DFT results

- ZnIr<sub>2</sub>MgSc<sub>4</sub> (#166): DFT (r2SCAN) interband ε<sub>2</sub> at 3 eV 12, interband ε<sub>2</sub> at 5 eV 9.9
- α-Sn<sub>2</sub>Hg<sub>3</sub>K<sub>2</sub>S<sub>8</sub>: r²SCAN+rVV10 hole effective mass along [010] 0.73 m_e, hole effective mass along a 1.1 m_e, c-axis hole effective mass 1.2 m_e
- Cs4Pu3Si4O17 (C2/m): hybrid DFT (HSE06) theoretical band-gap energy 1.2 eV
- UPbTlBr<sub>6</sub> (#163): r²SCAN+U depth of the other spin channel's band edge below the valence band maximum 1.73 eV, onset of opposite-spin states above the bottom of the conduction band 0.05 eV